Simulation summary

According to r2SCANh, Mg₈Cd₇ZnO₁₆ in P1̄ has an average volume per atom of 10.9 Å³/atom. According to r2SCAN meta-GGA, Ca19In8N7 in Fm-3m has a K_0 of 51 GPa. At the r2SCAN meta-GGA level, TmPt7 in Fm-3m shows a G-modulus of 64 GPa and an elastic modulus of 175 GPa. According to a search for hops corrected in HSE06 (with a learned potential, which alone relaxed some or all structures), scheelite-type BaMoO₄ has a copper interstitial migration energy along the most favorable pathway (HSE06) of 0.567 eV. According to r2SCAN+rVV10, Nb₅S₈ in P312 has an E_form of -1.33 eV/atom. According to r2SCAN meta-GGA, MgIrGe in Pnma has a ρ_calc of 9.80 g/cc, an energy above the convex hull of competing phases of -45 meV/atom, an energy of cohesion of 4.77 eV/atom and a DOS(E_F) of 0.36 per eV per atom. At the r2SCAN+rVV10 level, In₃AsP₂ in Cc shows a donor level depth E_C − E_D (hydrogenic model) of 4.2 meV, a donor Bohr radius of 128.4 Å and a static permittivity ε_s in the screened Coulomb potential of a point charge of 13.4. According to r2SCAN meta-GGA, AcAu3Zn2 in Cmcm has a G-modulus of 19 GPa and an elastic modulus of 54 GPa. According to r2SCAN+rVV10, MoSi₈As₇S₈ in P1 (remark: the magnetic order is undecided) has a maximum local moment m_max of 1.94 μ_B, a μ_0M_s of 0.07 T and an energetic preference for ferromagnetism over the lowest-lying alternative ordering of -8 meV per magnetic atom. According to r2SCAN meta-GGA, SrCa₂Cu₂ in Cmc2₁ has an E_form of -0.07 eV/atom. According to r2SCAN meta-GGA, Ag₁₆Hg₈PtGe₇O₃₂ in P1 has a ρ_calc of 8.02 g/cc, an energy above the convex hull of competing phases of 92 meV/atom and an energy of cohesion of 3.41 eV/atom. According to r2SCAN+rVV10, the (132) surface plane of ThFe₂SiC in Cmcm has a surface energy γ of 2.30 J/m². According to HSE06 hybrid DFT, Ba3Sn2 in P43212 has a computed E_g (direct) of 0.94 eV and a bandgap calculated with spin–orbit coupling (SOC) of 0.73 eV. At the r2SCAN+rVV10 level, the (110) surface plane of Cu₃TaTeSe₂S in Cm shows an electron affinity E_ea calculated with a semilocal XC functional of 3.01 eV and a VBM depth below vacuum (semi-local functional) of 4.54 eV. According to r2SCAN meta-GGA, interstitial Cu in Hf4CN in I41md has a binding energy (BE) of one additional Cu atom of -2.31 eV, a relaxation volume of one Cu interstitial of 9.5 Å3 and a M_tot(host cell + one Cu atom) − M_tot(host cell) of 0.00 μ_B. At the HSE06 hybrid DFT level, Ba2Ca(BO3)2 in C2/m shows a computed energy band gap of 5.90 eV.